Simulation summary

| crystal | system | functional | remark | result |
|---|---|---|---|---|
| the reaction CH3CH(CH3)NCHCNC(CH2)CH2* → CH3CH(CH2)NCHCNC(CH2)CH2* + H* on Ni(111) | - | rev-vdW-DF2 | this method missed its lab check | transition-state energy relative to the adsorbed reactant 0.79 eV |
| the reaction CCHCHC(C)CHC* → CCHCHCCHC* + C* on Ru(0001) | - | r2SCAN+rVV10//rev-vdW-DF2 | the same calculation in rev-vdW-DF2 missed its lab check | transition-state energy relative to the adsorbed reactant 1.05 eV |
| dissociation CoCl* → Co* + Cl* on Co/Si-terminated CoSi(100) | - | optB88-vdW//rev-vdW-DF2 | the same calculation in rev-vdW-DF2 missed its lab check | transition-state energy relative to the adsorbed reactant 0.79 eV |
| C2H2* → CHC* + H* on the Si-terminated NiSi2(111) surface | - | RPBE//rev-vdW-DF2 | - | transition-state energy relative to the adsorbed reactant 1.51 eV; apparent activation barrier, referenced to the gas-phase reactant 0.23 eV |
| CH3N(CH)CH2CN(CH3)CH3(ads) → CH3N(CH)CH2CN(CH2)CH3(ads) + H(ads) on the Co(0001) surface | - | rev-vdW-DF2 | this method missed its lab check | transition-state energy relative to the adsorbed reactant 0.85 eV |
| SiH3N(CH3)2* dissociation to SiH2N(CH3)2* and H* on the Ni/Si-terminated NiSi(111) surface at a preadsorbed CH2CHCH2 coverage of 1.7 nm⁻² | 1.16 nm² cell | rev-vdW-DF2 | this method missed its lab check on clean surfaces' barriers; an adsorbed state may be short-lived | transition-state energy relative to the adsorbed reactant 0.06 eV |
| CO2(ads) → CO(ads) + O(ads) on Rh(111) at an O precoverage of 9.9 nm⁻² | 1.01 nm² cell | optB88-vdW//rev-vdW-DF2 | the same calculation in rev-vdW-DF2 missed its lab check on clean surfaces' barriers; the layer rearranges into a higher form than its reference, and a lower one may exist; the search may have missed a lower arrangement of the layer | transition-state energy relative to the adsorbed reactant 2.39 eV; reverse Ea relative to isolated adsorbed products 0.92 eV; apparent activation barrier, referenced to the gas-phase reactant 2.09 eV; transition-state destabilisation relative to the clean surface, both energies referenced to the gas (positive = less stable) 1.79 eV |
| the reaction SiF4* → SiF3* + F* on Si-terminated TaSi2(10-12) | - | optB88-vdW//rev-vdW-DF2 | the same calculation in rev-vdW-DF2 missed its lab check | transition-state energy relative to the adsorbed reactant 0.63 eV; apparent activation barrier, referenced to the gas-phase reactant 0.33 eV |
| elementary step NH2NH* → NHNH* + H* on the N-terminated (10-11) surface of ε-phase TaN | - | rev-vdW-DF2 | this method missed its lab check | transition-state energy relative to the adsorbed reactant 0.50 eV |
| Ti(NH2)I3(ads) → Ti(NH)I3(ads) + H(ads) on TiN(100) with mixed N/Ti termination | - | r2SCAN+rVV10//rev-vdW-DF2 | the same calculation in rev-vdW-DF2 missed its lab check | transition-state energy relative to the adsorbed reactant 1.32 eV |
| splitting of surface-bound HI into adsorbed hydrogen and iodine atoms on Mo(321) | - | r2SCAN+rVV10//rev-vdW-DF2 | the same calculation in rev-vdW-DF2 missed its lab check; the saddle is mainly another motion than the bond's breaking | transition-state energy relative to the adsorbed reactant 0.11 eV; apparent activation barrier, referenced to the gas-phase reactant -0.96 eV |
| CF3C(O)O(a) → CF3(a) + CO2(a) on the iridium (211) surface | - | optB88-vdW//rev-vdW-DF2 | the same calculation in rev-vdW-DF2 missed its lab check | transition-state energy relative to the adsorbed reactant 2.09 eV |
| breakdown of Rh(CH2CHCH2)(CO) already adsorbed on Al/Rh-terminated RhAl(110) into Rh(CO)* and CH2CHCH2* | - | r2SCAN+rVV10//rev-vdW-DF2 | the same calculation in rev-vdW-DF2 missed its lab check; close to its periodic image, so may depend on the cell's size | transition-state energy relative to the adsorbed reactant 0.99 eV |
| decomposition of adsorbed CHCHCC to adsorbed CHCHC and adsorbed atomic carbon over the Mo/N-terminated (001) surface of β-Mo2N | - | optB88-vdW//rev-vdW-DF2 | the same calculation in rev-vdW-DF2 missed its lab check; a much lower path may exist | transition-state energy relative to the adsorbed reactant 1.32 eV |
| Ni(CH3N(CH2)CH2CH2N(CH3)CH3)* → Ni* + CH3N(CH2)CH2CH2N(CH3)CH3* on NiAl(110) (mixed Al/Ni termination) | - | rev-vdW-DF2 | this method missed its lab check; the saddle has no imaginary mode on a rigid slab; DFT didn't follow the whole path | transition-state energy relative to the adsorbed reactant 0.85 eV |
| loss of chlorine from Al(CH3CH(CH2)CH3)3Cl* to form Al(CH3CH(CH2)CH3)3* and Cl* on aluminum-terminated Al3Ta(110) | - | r2SCAN+rVV10//rev-vdW-DF2 | the same calculation in rev-vdW-DF2 missed its lab check | transition-state energy relative to the adsorbed reactant 0.56 eV |